[HSE06 hybrid DFT] PdNiIn4 intermetallic [Fmmm, #69], Pb(In), site fraction 1/16: density of states within about 0.4 eV of the Fermi level = 0.357 states/eV per atom
[optB88-vdW] tantalum molybdenum carbide TaMoC2 [P-6, #174]: density of states within about 0.4 eV of the Fermi level = 0.325 states/eV per atom
[r2SCAN meta-GGA] Ga7Al3 [P-1]: density of states within about 0.4 eV of the Fermi level = 0.358 states/eV per atom
[DFT (PBEsol)] fcc elemental silver (remark: doubtful): density of states within about 0.4 eV of the Fermi level = 0.325 states/eV per atom
[DFT (PBEsol)] hafnium titanium vanadium nitride Hf3TiVN5 [R3m, #160]: density of states within about 0.4 eV of the Fermi level = 0.461 states/eV per atom
[AM05] VRb2Cl5Br [I4mm, #107]: density of states within about 0.4 eV of the Fermi level = 0.448 states/eV per atom, spin polarisation near the Fermi level = 99.23 %, largest spin moment on one atom = 1.073 μB
[DFT (PBEsol)] Cu5ZnO8 [F-43m]: density of states within about 0.4 eV of the Fermi level = 0.689 states/eV per atom, spin polarisation near the Fermi level = 27.86 %, largest spin moment on one atom = 0.677 μB
[optB88-vdW] Rh2Pt4In5Sn3 [Pm]: density of states within about 0.4 eV of the Fermi level = 0.464 states/eV per atom
[SOGGA] W4Cr3CN6 [P3m1, #156], substitutional vanadium impurity at the W site (site 3 of 4), V doping level: 8.33%: density of states within about 0.4 eV of the Fermi level = 0.609 states/eV per atom, spin polarisation near the Fermi level = 2.06 %, largest spin moment on one atom = 0.122 μB
[rVV10] tantalum selenide Ta2Se [P4/nmm, #129], Na(Ta) (13-fold site), site fraction 1/16: density of states within about 0.4 eV of the Fermi level = 0.486 states/eV per atom
[r2SCAN meta-GGA] strontium gold gallium antimonide Sr2Au3Ga4Sb [C222, #21], Si(Ga) (site 2 of 3), site fraction 1/12: density of states within about 0.4 eV of the Fermi level = 0.341 states/eV per atom
[SOGGA] MoNiAl10 intermetallic [R-3, #148], Fe(Ni), site fraction 1/4: density of states within about 0.4 eV of the Fermi level = 0.492 states/eV per atom
[HSEsol] Ca2Pd4AlGe3 [P-4m2], Pb substituting for Al, 1 in 4: density of states within about 0.4 eV of the Fermi level = 0.389 states/eV per atom
[BEEF-vdW] BaAgZn2 intermetallic [R-3m, #166], neutral Zn(Ag), 32 atoms/cell: density of states within about 0.4 eV of the Fermi level = 0.681 states/eV per atom
[BLYP] Ba3Pd7Ag2 intermetallic [C2/m, #12], Zn(Ag), site fraction 1/6: density of states within about 0.4 eV of the Fermi level = 0.285 states/eV per atom
[r2SCAN meta-GGA] barium titanium oxide Ba2Ti2O5 [P4/mmm, #123], neutral V(Ti), 36 atoms/cell: density of states within about 0.4 eV of the Fermi level = 0.319 states/eV per atom